[r2SCAN hyperfine tensors] NV⁻ in 3C-SiC with back Sn at (0, 0, +1)% strain, 2.1% ¹³C and 2.2% ²⁹Si: expected number of nuclear memories per defect = 0.534
[PBE (216 sites) and PyCCE] OV⁰ in 3C-SiC with side Ge at (−1, −1, 0)% strain, 0.7% ¹³C and 1% ²⁹Si: expected number of nuclear memories per defect = 0.189, spin dephasing time T_2* = 3.87 µs, spin-echo decoherence time T2 = 3.36 ms
[PBE (216 sites) and PyCCE] NV⁻ in diamond, 2.27% ¹³C: expected number of nuclear memories per defect = 0.797, spin dephasing time T_2* = 0.626 µs